Computed values

Crystal  Case  Functional  Result
Si(100)-(2×1) with H-saturated dimers (1 H on each dimer Si)  recoil ejection of H from the surface, outermost H coordinated to 1 Si of the surface, one run after a 3.724 eV kick straight out along the normal, lateral cell area 1.18 nm², 0 K  r²SCAN molecular dynamics  force on hydrogen directed back towards the surface at 2.13 fs 2.88 eV/Å; force on hydrogen directed back towards the surface at 4.9 fs 2.36 eV/Å; force on hydrogen directed back towards the surface at 9.02 fs 0.81 eV/Å; force on hydrogen directed back towards the surface at 14.83 fs 0.34 eV/Å
β-Si3N4(0001) with 6.0 OH and 6.0 NH per nm²  recoil ejection of H from the surface, kick along the outward normal to the H atom, which has 1 H-O bond to the surface and lies 0.07 Å below the highest atom, 1.50 nm² cell at 0 K, one trajectory after a recoil of 7.51 eV  r²SCAN molecular dynamics  force on hydrogen directed back towards the surface at 1.43 fs 2.46 eV/Å; force on hydrogen directed back towards the surface at 2.99 fs 5.23 eV/Å; force on hydrogen directed back towards the surface at 4.86 fs 5.02 eV/Å; force on hydrogen directed back towards the surface at 8.01 fs 1.34 eV/Å; force on hydrogen directed back towards the surface at 12.76 fs 0.28 eV/Å